Calculated properties

Compound; Space group; Case; Functional; Remark; a_iso(²⁷Al) [MHz]; ²⁷Al anisotropic hyperfine constant b (A∥ = a + 2b) [MHz]
alpha-Al2O3; R-3c; Si on Al's site, charge 0, spin 1/2, about C3 symmetry, nucleus: Al with 6 O at 1.92 Å, 2.81 Å from the atom with the most spin; HSE06; "this charge is never the stable one; the isotropic part lacks core polarization"; -9.93; 0.81
wurtzite AlN; -; vacant N site adjacent to a C substitutional on N, charge +3, spin 1/2, about Cs symmetry, nucleus: Al with 3 N at 1.87 to 1.88 Å and 1 C at 2.08 Å, 2.08 Å from the atom with the most spin, mean of 2 alike; r2SCAN on HSE06 geometries; the isotropic part lacks core polarization; 15.0; 11.1